When alpha-cristobalite-like CO2 [P4_12_12] is calculated with r²SCAN+D4, the calculated smallest direct gap is 7.524 eV.
We ran GGA-PBE on W3MoO12 [P4] (-3% uniaxial strain along [001]) and found that its harmonic average of the effective mass of holes over crystal directions is 2.574 m0, its energy relative to the unstrained structure is 6.136 meV atom⁻¹ and its uniaxial stress (tension positive) is -4.932 GPa.